otherwise hydrogen-covered silicon (110) face, band of the bend of SiH bonded to Ge and two Si (2 modes per cell) beside the reacting site before the step BH3(g) → BH2* + H* (at two bonded surface atoms (bare Ge and bare Ge)), lateral cell size 1.3 nm² / r2SCAN+rVV10 / harmonic freq. (intensity-weighted avg.): 620 1/cm / harmonic wavenumber with deuterium substituted for hydrogen: 459 1/cm
hydrogen interstitial near the interface between orthorhombic Hf0.5Zr0.5O2(100) and amorphous Al2O3, 1.4 Å into the orthorhombic Hf0.5Zr0.5O2 from interface 1, bonded to 1 O + 1 Zr at charge +1, bonded to 2 Hf + 1 Zr at charge -2 / TASK (remark: one site in one model; the H stays a proton, with its electrons on the stack's own atoms; the same calculation in HSE06 missed its lab check) / effective Hubbard correlation energy U of the defect at charge 0: -3.24 eV / effective Hubbard correlation energy U of the defect at charge -1: 4.02 eV
a bilayer of BiTeI (I-Bi-Te from the bottom) on BiTeI (Te-Bi-I from the bottom) in AbC AcB stacking, sites lettered from the bottom, anions in capitals / r2SCAN+rVV10 (remark: not checked against measurements) / interlayer separation measured between the facing planes of atoms: 3.362 Å / Δφ (electrostatic potential in vacuum, above minus below): 2.4 mV / interlayer shear mode of rigid layers: 10.2 1/cm / layer-breathing phonon frequency with the layers treated as rigid: 20.8 1/cm / average electrostatic potential at the top-layer atoms relative to the bottom-layer atoms: 2.4 mV / net electron gain of the top layer from the bottom layer: -0.10 ×10¹² cm⁻²
MgZn3Se4 (space group P-43m), C on Zn's site, an ordered alloy / HSE06 hybrid DFT (remark: the host's gap may be too narrow) / (2+/1+) defect level above the top of the valence band: 0.99 eV / (2+/1+) defect level below the bottom of the conduction band: 1.64 eV
CH3CHOH adsorbed on Ru(0001) precovered with 3.1 Me-amd per nm², 1.59 nm² cell, Me-amd: N,N'-dimethylacetamidinate / rev-vdW-DF2 (remark: this method missed its lab check on clean surfaces; the clean surface's cell may differ in width) / adsorption energy penalty vs. the clean surface (positive = weaker binding): 0.93 eV
pristine Co(0001), adsorbed product of the step SiH2* → SiH* + H* (earlier: SiH4 dissociates at its bond to H, then the fragment gives H to the face), coverage 1.19 × 10¹⁴ cm⁻² / r2SCAN on r2SCAN+rVV10 geometries (remark: the product may have lower forms) / Φ (with adsorbate): 4.60 eV
monoclinic zirconium(IV) oxide (space group #14), La_Zr–Vac_O, charge 0, spin 1/2, on the O site with 3 Zr at a mean 2.09 Å, about C1 symmetry, nucleus: La with 7 O at 2.24 to 3.13 Å, part of the defect, 3.38 Å from the atom with the most spin / HSE06 hybrid DFT (remark: hardly checked against measurements for such a metal; the isotropic part lacks core polarization) / ¹³⁹La Fermi contact hyperfine coupling: 337 MHz / lanthanum-139 axial hyperfine parameter b (with A∥ = a + 2b): 39.0 MHz
H-transfer step from adsorbed C2H4 to the Ir(100) surface, C2H4* → CH2CH* + H* / optB88-vdW//rev-vdW-DF2 (remark: the same calculation in rev-vdW-DF2 missed its lab check) / reaction barrier measured from the adsorbed reactant: 0.45 eV / Ea,app (from the gas-phase reactant): -1.17 eV
monoclinic HfO2 (space group P21/c), S on O's site next to W on Hf's site, charge +1, spin 1/2, on the O site with 4 Hf at a mean 2.20 Å, about C1 symmetry, nucleus: W with 6 O at 1.86 to 2.37 Å and 1 S at 2.27 Å, part of the defect and with the most spin / PBEsol on HSE06 geometries / net spin within the atom's Voronoi cell: 0.662 electrons
amorphous ternary oxide containing indium and gallium in a mole ratio of 3 to 1, O atom (bonded to 3 In at 2.09 to 2.23 Å), undefected host, quenched structure no. 5 / LAK on r2SCAN geometries (remark: such values missed their lab check; a learned potential made the glass) / ¹⁷O QCC (C_Q): 1.62 MHz
a-InGaZnO (In:Ga:Zn = 3:2:1), In atom (bonded to 5 O; 3.55 Å from the defect) at interstitial H (charge +1; as a hydroxyl; nearest metals Ga at 2.5 Å, In at 2.6 Å, In at 2.8 Å, In at 3.1 Å and In at 3.3 Å) / r2SCAN meta-GGA (remark: such values missed their lab check, which had only other elements; a learned potential made the glass) / ¹¹⁵In quadrupolar coupling constant C_Q: -257 MHz / quadrupolar asymmetry: 0.73
C on Si's site with added H near the interface of pseudomorphic Si0.75Ge0.25 on Si(001), 3.4 angstroms inside the Si0.75Ge0.25 from interface 1 / HSE06 hybrid DFT (remark: one site in one model; not checked against measurements) / passivation energy ΔE_pass w.r.t. molecular H2 at EF − E_VBM = Eg/2 in Si0.75Ge0.25 (< 0 if exothermic): 0.56 eV
aqueous-phase Si-C oxidation of SiF3-CH2SiH3 (cluster model of either SiC or SiCO) by H2SO5, 1 mol dm⁻³ preassociated etchant, 3 further water molecules treated explicitly, oxidation in more than one elementary step / ωB97M-V/C-PCM//B3LYP-D4 (remark: this method missed its lab check; in ωB97M-V/SMD it lies below a neighboring minimum, so is no barrier from that side) / Gibbs free energy of the first transition state (Si-O bond formation and H transfer) relative to the separated reactants at 25 °C: 75.4 kJ/mol
a-InGaZnO4 (6.9 OH/nm²), N atom (in C4H12HfN2; bonded to 2 C and Hf, and to Ga of the surface) of the adsorbed product of the step O-H* + O-Hf(NMe2)3* → (O)2Hf(NMe2)2* + HNMe2 (earlier: Hf(NMe2)4 binds at O-H and loses NMe2 as HNMe2), coverage 0.86 × 10¹⁴ cm⁻² / PBEsol ΔSCF on r2SCAN+rVV10 geometries (remark: its lab check passed, but had no case like this; one small patch, and a learned potential made the glass; the surface is metastable, as it has a lower form; the product may have lower forms) / N 1s binding energy (referenced to the vacuum level of the adsorbate-free surface, calibrated to one measured line): 403.27 eV
formation of W(CH2)(CH3)5 and OH from W(CH3)6 and a free O atom via gas-phase abstraction / ωB97X-D3(BJ) (ωB97X-V for some structures) / ΔS‡ for the triplet channel referenced to the isolated reactants (T = 298 K, p = 1 bar): -112.1 J/(mol K) / zero-point component of ΔH‡ for the S = 1 pathway vs. separated reactants: -16.0 kJ/mol
hafnium(IV) carbide (space group #225), vacancy-assisted rhodium migration, substitutional on the Hf site, paired with V_Hf / RPBE on r2SCAN geometries (remark: not checked against measurements; a lower path may be missing; activation energies built on it missed their lab check) / barrier to long-range 3D migration: 4.47 eV / maximum saddle-point energy of the dopant-moving jumps, with the lowest dopant–vacancy pair as zero: 3.23 eV